Computed values

Formula	Space group	Functional	Theoretical band gap [eV]
ordered Ga0.25Al0.75As0.25Sb0.75	P3m1, trigonal	sX-LDA	0.00